At the ωB97M-V//ωB97X-D3(BJ) level, the gas-phase dissociation ZnH(NHtBu)⁻ → ZnH + NHtBu⁻ (remark: not checked against measurements; the ion is at best metastable) shows a dissociation energy (T = 0 K) of 2.30 eV. According to r2SCAN+rVV10, the etch step HF(g) → F (on 1 W) + H (on 1 O) (HF splitting its H-F bond, starting over W and O) on W(110), with half a layer of O in threefold hollows (2×1) (1.13 nm² cell) (remark: not checked against measurements) has a reactant adsorption energy before reaction (negative means binding) of -0.43 eV and an energy of the product relative to the separated reactants of -0.76 eV. At the PW6B95-D3(BJ)//ωB97X-D3(BJ) level, the gas-phase ligand exchange NbF5 + Si2H6 → NbHF4 + SiH3SiH2F (remark: not checked against measurements) shows a ΔH‡(298 K) relative to separated reactants on the singlet surface of 66.2 kJ/mol. According to HISS, a threefold-coordinated Ga atom with one dangling bond and three As neighbours, near the interface between HfO2 and GaAs(110) (1.0 Å into the GaAs from interface 2, the lower (110) face of GaAs against HfO2, total charge +1, reaction: Ga-H + H on an anion → bare Ga + H2) (remark: one path at one site in one model; the reactants have a lower arrangement; not checked against measurements) has a ΔE of the initial state vs. lone neutral DB, free H2 and one hole at E_VBM(GaAs) of -0.77 eV. According to LC-ωPBE-D3(BJ)/SMD//B3LYP-D4 with no outer waters and a literature proton hydration energy, the aqueous equilibrium [Y(NH3)(H2O)7]³⁺ ⇌ [Y(NH3)(OH)(H2O)6]²⁺ + H⁺ (remark: the same calculation in ωB97M-V/SMD missed its lab check; the method's mean absolute error on like measurements is 4.1 log units) has a pKa value at 25 °C of 10.4. According to r2SCAN meta-GGA, an added Al atom (bonded to 3 O at 1.93 to 2.14 Å and 3 N at 2.00 to 2.04 Å; in the electrode's outer plane that the polarization points towards) at Al on Ti's site (in the electrode's outer plane that the polarization points towards) in a stack of orthorhombic Hf0.5Zr0.5O2 between TiN(111) electrodes with 5.6 more O per nm² (remark: one small model of the interface; the oxide has a head-to-head domain wall) has a topological (Bader) charge of Al in the ground state of 2.56 e. According to rev-vdW-DF2, the reaction SiF2I2* → SiF2I* + I* on Si-terminated tetragonal WSi2(112) (remark: this method missed its lab check) has a forward activation barrier from the adsorbed reactant of 0.18 eV and an ETS relative to the gas-phase reactant of -0.37 eV. At the transition-state theory on optB88-vdW//r2SCAN+rVV10 (no better than guessing on published processes) level, the initial uptake of bis(ethylbenzene)molybdenum after the inhibitor acetic acid (100 Pa; a full layer wherever it stays) on clean TiN(100) vs. a-SiO2 with 4.1 OH/nm² (precursor at 10 Pa) (remark: r2SCAN+rVV10 missed its lab check on sticking probabilities; first steps on ideal surfaces, not a film's selectivity; one patch of a glass that a learned potential made; the slab has a lower form; this approach missed its lab check on selectivity; uptake on SiO2 is rough; uptake on TiN(100) is rough) shows an orders of magnitude in uptake-rate ratio, TiN(100) over SiO2, at 150 °C of -20.3. According to binary-encounter-Bethe (BEB) theory on Hartree-Fock orbitals with an ωB97M-V threshold, gaseous PhNMe2 (name: N,N-dimethylaniline) (remark: not checked against measurements) has a k_ion (Maxwellian electrons, kBT = 2 eV) of 1e-15 m³/s, a k_ion (Maxwellian electrons, kBT = 3 eV) of 5.9e-15 m³/s, a k_ion (Maxwellian electrons, kBT = 5 eV) of 3.1e-14 m³/s and a k_ion (Maxwellian electrons, kBT = 10 eV) of 1.4e-13 m³/s. At the collision-limit rate theory on PW6B95-D3(BJ)//ωB97X-D3(BJ) level, the homogeneous gas reaction in which Ni(PF3)3 oxidatively adds SiH2Cl2 to afford NiH(SiHCl2)(PF3)3 (remark: the same calculation in ωB97M-V missed its lab check on rates; no saddle was found, and the real rate may be far lower; may be far slower at low pressure; the bond is only partly broken in the product) shows a log10 rate constant (upper bound, cm3 molecule-1 s-1, 100 °C, high-P limit) of -9.6, a log10 rate constant (upper bound, cm3 molecule-1 s-1, 200 °C, high-P limit) of -9.7, a log10 rate constant (upper bound, cm3 molecule-1 s-1, 300 °C, high-P limit) of -10.3 and a log10 rate constant (upper bound, cm3 molecule-1 s-1, 400 °C, high-P limit) of -11.0. According to harmonic transition-state theory on r2SCAN+rVV10//rev-vdW-DF2, the reaction BBB* → B2* + B* on Al/Co-terminated CoAl(110) (remark: the same calculation in rev-vdW-DF2 missed its lab check on barriers; the saddle has no imaginary mode on a rigid slab; the slab's lower magnetic state isn't used) has a log₁₀ of the forward rate constant kf (s⁻¹) at 200 °C of 0.6, a log₁₀ of the forward rate constant kf (s⁻¹) at 300 °C of 2.7 and a log₁₀ of the forward rate constant kf (s⁻¹) at 400 °C of 4.1. According to transition-state theory on HSE06-D3(BJ)//r2SCAN+rVV10, the reaction [C2H5O]* + MoF6 → F* + [C2H5O]MoF5 at a full inhibitor layer of ethanol (bound by EtOH + OH* → C2H5O* + H2O; 3.4 per nm²) on amorphous SiO2 with 4.1 OH per nm² (1.45 nm² cell, gas at 10 Pa) (remark: not checked against measurements; one patch of a glass that a learned potential made; the slab has a lower form; with estimated vibrations) has a log10 of the net rate per site in s⁻¹ at 250 °C, for this reaction in the absence of competing ones of -7.1, a log10 of the net rate per site in s⁻¹ at 400 °C, for this reaction in the absence of competing ones of -5.5 and a log10 of the net rate per site in s⁻¹ at 550 °C, for this reaction in the absence of competing ones of -4.5. At the r2SCAN+rVV10//rev-vdW-DF2 level, CH3C(CH3)OH* → CH3C(CH3)O* + H* on Rh(111) (remark: the same calculation in rev-vdW-DF2 missed its lab check; the slab's lower magnetic state isn't used) shows a forward activation barrier from the adsorbed reactant of 0.77 eV. According to ωB97M-V//PBE0-D3(BJ), the gas-phase reaction Hf(NMe2)2(OH)2 → Hf(NMe2)2(OH) + OH (remark: not checked against measurements) has a DH_298 (bond dissociation enthalpy) of 550.6 kJ/mol, a ΔrG (298 K, 1 bar) of 508 kJ/mol, a ΔrG (500 K, 1 bar) of 479 kJ/mol and a ΔrG (700 K, 1 bar) of 451 kJ/mol. At the harmonic transition-state theory on RPBE//rev-vdW-DF2 level, the surface reaction NH3_ads → NH2_ads + H_ads on Ru(0001) with 5.9 × 10¹⁴ cm⁻² of preadsorbed NH (1.02 nm² cell) shows a log₁₀ of the forward rate constant kf (s⁻¹) at 200 °C of 2.3, a log₁₀ of the forward rate constant kf (s⁻¹) at 300 °C of 4.2 and a log₁₀ of the forward rate constant kf (s⁻¹) at 400 °C of 5.6. According to r2SCAN meta-GGA, palladium at the coincidence-lattice interface of copper (111) with the tantalum-terminated (0001) face of WC-type TaN (one solute atom per 0.66 nm², matched at 4:3 surface cells, rotated by 30°, TaN strained by -0.6% and -0.6%) (remark: not checked against measurements; an idealized interface, with no sites tried inside the TaN; the host has moments that may be an artifact; the conductor would break within itself first) has a solute segregation energy to the free TaN fracture surface relative to a substitutional site in bulk Cu (negative if bound) of -0.73 eV. At the rev-vdW-DF2//r2SCAN+rVV10 level, the removal of one surface atom as SiH2(g) on Si(110):H with one H on every top-layer Si atom, plus 4.8 adsorbed H per nm² (1.25 nm² cell) (remark: not checked against measurements; a rebuilt layer, which a real surface needn't reach; an upper bound) shows an energy required for removal at the least strongly held site found, any ligands being taken from the surface of 2.59 eV. At the HSE06 on r2SCAN geometries level, a Ga atom (bonded to 6 O; to 5 O without the defect; 3.75 Å from the defect) at an O vacancy holding one H (charge -1; as H on metal; the missing O was bonded to 3 Ga; nearest metals Ga at 1.7 Å, Ga at 1.9 Å, Ga at 2.2 Å, Ga at 2.7 Å and Ga at 3.2 Å) in non-crystalline Ga2O3 (remark: such values missed their lab check; a learned potential made the glass; metals trap two of the electrons, and in HSE06 such forms are almost never as stable as charge +1) shows a quadrupole interaction constant C_Q of the ⁷¹Ga nucleus of 23.0 MHz. According to HSE06-D3(BJ)//r2SCAN+rVV10, the reaction NH3(g) → NH2* + H* (dissociative adsorption; NH2 goes to the Ga atom and H to the N atom) at two bonded surface atoms (bare Ga and bare N) on clean GaN(10-10) with one In atom substituted at the nearest same-type surface site not bonded to the reaction site (1.32 nm² cell) (remark: not checked against measurements; the adsorbed state is at another site) has a reactant adsorption energy (negative if bound) of -1.67 eV. According to transition-state theory on r2SCAN on r2SCAN+rVV10 geometries, one CO molecule in glassy Si4O5N2 (remark: not checked against measurements; a learned potential made the glass; for the intact gas, which may also react with the glass; uncertain by an order of magnitude or more; a real film may be far more permeable) has a log10 P (P in mol m⁻¹ s⁻¹ Pa⁻¹, dilute gas, 25 °C, median of 5 cells) of -47.7, a log10 P (P in mol m⁻¹ s⁻¹ Pa⁻¹, dilute gas, 200 °C, median of 5 cells) of -35.8, a log10 P (P in mol m⁻¹ s⁻¹ Pa⁻¹, dilute gas, 400 °C, median of 5 cells) of -29.7 and a log10 P (P in mol m⁻¹ s⁻¹ Pa⁻¹, dilute gas, 900 °C, median of 5 cells) of -23.5. At the r2SCAN+rVV10//rev-vdW-DF2 level, gaseous HfC10H30N6Si in the saturated vapor over solid Hf2(C6H18N4Si)2(NMe2)4 (C6H18N4Si has SMILES CN(C)[Si]([N-2])(N(C)C)N(C)C) (molecular crystal, space group P21/c, 2 formula units per primitive cell) (remark: the same calculation in rev-vdW-DF2 missed its lab check on differences between like compounds; melting and decomposition are ignored) shows a mol. frac. at temp. where VP is 1 Torr of 4.4e-13. At the LAK on r2SCAN geometries level, an In atom (neighbours O at 2.08, 2.12, 2.25 and 2.32 Å; nearest metal Ga at 2.95 Å; 1.89 Å from the defect) with the most spin in its sphere at an O vacancy (charge +1; the missing O was bonded to 1 In and 2 Zn; nearest metals In at 1.9 Å, Zn at 2.4 Å, Zn at 2.7 Å, Ga at 3.2 Å and Ga at 3.4 Å) in underdense amorphous InGaZnO4 of density 4.75 g/cm³ (remark: not checked against measurements; a learned potential made the glass; the isotropic part lacks core polarization; this form is never the stable one in HSE06) shows an isotropic hyperfine constant A_iso of ¹¹⁵In of 4550 MHz, a smallest-magnitude principal value of the ¹¹⁵In hyperfine tensor of 4463 MHz, a ¹¹⁵In HFCC (intermediate-magnitude principal component) of 4472 MHz and a ¹¹⁵In A-tensor principal value (largest by absolute value) of 4714 MHz. At the PBEsol on rescaled r2SCAN geometries level, tetragonal NbP (niobium monophosphide) in No. 109 (remark: not checked against measurements) shows a bulk ballistic conductance per unit area along [010] at 300 K of 0.0645 ×10¹⁵ S/m². At the PBE0-D3(BJ) on r2SCAN+rVV10 geometries level, one Ar atom in amorphous Si30B8O72 (borosilicate glass, 4 B : 15 Si) (at one cell's lowest site, centred 3.3 Å from the nearest atom of the undisturbed glass, closest contact Ar to B 3.33 Å) (remark: not checked against measurements; the glass is a bond-switching model) shows a dissolution energy (referenced to the free gas, negative if favorable) of -0.24 eV.